compound & method & remark & result \\
\hline
Cu diffusion in bulk Ru & rev-vdW-DF2 & the same calculation in r2SCAN missed its lab check & Qd, including any defect formation 4.75 eV \\
migration of Co along a Σ3 [1-10](111) symmetric tilt grain boundary in fcc-Cu & DFT-r2SCAN & this method missed its lab check & Ea along [1-10], with any defect formation energy included 1.99 eV; Ea along [11-2], with any defect formation energy included 1.99 eV; activation energy in the easiest direction minus the bulk value 0.01 eV; lowest grain-boundary diffusion activation energy relative to bulk, including the segregation energy 0.01 eV \\
As migration along the fcc Rh Σ11 (113)[1-10] symmetric tilt GB & RPBE & the same calculation in r2SCAN missed its lab check & Ea along [1-10], with any defect formation energy included 2.23 eV; Ea along [33-2], with any defect formation energy included 2.52 eV; activation energy in the easiest direction minus the bulk value -0.32 eV; lowest grain-boundary diffusion activation energy relative to bulk, including the segregation energy -0.77 eV \\
bulk diffusion of Pt in Ir & DFT-r2SCAN & this method missed its lab check & Qd, including any defect formation 4.16 eV \\
H diffusion along the bcc Mo Σ3[1-10](112) STGB & RPBE & the same calculation in r2SCAN missed its lab check & Ea along [1-10], with any defect formation energy included 0.42 eV; Ea along [11-1], with any defect formation energy included 0.48 eV; activation energy in the easiest direction minus the bulk value 0.27 eV; lowest grain-boundary diffusion activation energy relative to bulk, including the segregation energy -0.26 eV \\